Simulation summary

Compound & Space group & System & Functional & Remark & Result \\
\hline
VPt3Zn2 & #123 & (110) surface plane, 7.8-Å-thick slab & r²SCAN+SOC & - & surface energy 2.1 J/m2 \\
Ti2Pt2InSb & #122 & neutral Ti_Pt, simulation box of 24 atoms & mBJ & - & net spin moment of the cell 4 μB; largest spin moment on one atom 1.209 μB \\
HfIn2 & - & film with its surfaces parallel to the (001) planes, ~13 Å thick, outermost In replaced by Ga & rev-vdW-DF2 & - & calculated band gap 0.0 eV \\
LaFe2Si & - & film with its surfaces parallel to the (11-20) planes, thickness ≈ 8 Å, indices referred to the ordered cell, Ni substituted for the outermost Fe & PBEsol & - & mean distance to the nearest neighbour 2.415 Å; height between the outermost atoms 6.176 Å; distance from a replaced site to the nearest atom of the rest of the film 2.274 Å \\
ordered In0.75Ga0.25As & #25 & - & r2SCAN & - & lattice constant a 4.237 Å; lattice constant b 8.491 Å; lattice constant c 5.996 Å \\
half-Heusler LiGaSi & - & (110) surface plane, 22.6-Å-thick slab & TM & - & calculated band gap 0.0 eV \\
AgInGeO4 & #82 & (100) surface plane, 5.4-Å-thick slab & r2SCAN & - & mean distance to the nearest neighbour 1.844 Å; distance between the film's outermost nuclei 4.621 Å; shortest distance between two atoms 1.702 Å \\
MgZn3Sn2O8 & C2/m & neutral Zn vacancy (6-fold site), 28-atom cell, from the pure elements & optB88-vdW & doubtful: it includes the strain energy of another functional's geometry & defect formation energy 5.6 eV \\
Ag5Cu4 & #157 & - & r2SCAN & - & energy of formation 0.1 eV/atom \\
Mg5PdCu4 & P4/mmm & (110) surface, 8.8 Å film & SOGGA & - & density of states within about 0.2 eV of the Fermi level 0.395 states/eV per atom \\
YCuIn5 & #123 & neutral Y_i, simulation box of 28 atoms & AM05 & - & density of states within about 0.4 eV of the Fermi level 0.400 states/eV per atom \\
ordered MgPb2S1.5Se1.5 & #1 & Sb_S (site 2 of 3), substituted fraction x = 1/6 & LDA & doubtful: it includes the strain energy of another functional's geometry & substitution energy 2.3 eV \\
CaLa2HfO6 & P21/c & (010) surface, 6.0 Å film & BEEF-vdW & - & calculated band gap 2.7 eV \\
Mg3AgCu2 & #123 & neutral C_i, 24-atom supercell, elemental reference states & r²SCAN+SOC & doubtful: it includes the strain energy of another functional's geometry & defect formation energy 1.6 eV \\
ordered Sr2Al2.5Ga0.5 & #38 & - & PET-OMAD-S (machine-learned potential) & - & shear modulus (Hill average) 21.81 GPa; Young's modulus (Hill average) 53.46 GPa; highest zone-centre vibration of the computed cell 324.0 cm⁻¹; Poisson's ratio (Hill average) 0.226; longitudinal speed of sound in a polycrystal 4.366 km/s; transverse speed of sound in a polycrystal 2.599 km/s \\
Ni3AuZn2 & P4/mmm & (110) surface, 7.9 Å film & vdW-DF-cx & doubtful: it includes the strain energy of another functional's geometry & surface energy 2.1 J/m2 \\
Nb5Ir7 & #25 & - & r2SCAN & - & density of states within about 0.4 eV of the Fermi level 0.772 states/eV per atom \\
InGa2Sb3 & #36 & (110) surface plane, 4.3-Å-thick slab & HISS+SOC & - & electron affinity 3.6 eV \\
Ta5VMo4 & #123 & (110) surface plane, 6.8-Å-thick slab & HSE06 & - & calculated band gap 0.0 eV \\
ScGe2TaO8 & #119 & Cl_O (site 1 of 2), substituted fraction x = 1/32 & HSE06 & - & lattice constant a 6.616 Å; lattice constant c 6.239 Å; mean distance from the doped site to its nearest neighbour 2.415 Å; change in volume per atom 2.153 % \\
Hf2GeN & P63/mmc & C substituting for N, 1 in 8 & HSE06 & - & substitution energy 0.6 eV \\
NbWGeSi3 & #99 & neutral N_i, 24-atom supercell, elemental reference states & r²SCAN+rVV10 & doubtful: it includes the strain energy of another functional's geometry & defect formation energy 2.6 eV \\
Cs2NaVO4 & #11 & neutral v_Cs (7-fold site), simulation box of 32 atoms & r²SCAN+D3(BJ)-ATM & - & net spin moment of the cell 1 μB; largest spin moment on one atom 0.146 μB \\
Mo2Ir5Pt & #38 & - & HSE06 & - & density of states within about 0.4 eV of the Fermi level 0.527 states/eV per atom \\